| crystal | system | functional | remark | core-level Cl 2p3/2 binding energy (from the vacuum level of the adsorbate-free surface, calibrated to one measured line) [eV] |
|---|---|---|---|---|
| hydroxylated m-HfO$_2$($\bar{1}$11) slab with 2.3 singly coordinated and 2.3 bridge-bonded OH groups per nm² of surface | Cl atom (in Cl5W; bonded to W, and to Hf of the surface) of reacted WCl6 (split into Cl5W (on Hf and O) and Cl (on Hf)), adsorbed at a surface density of 0.76 × 10¹⁴ per cm² | HSE06 ΔSCF on r²SCAN+rVV10 geometries | its lab check passed, but had no case like this; other products may be lower | 204.11 |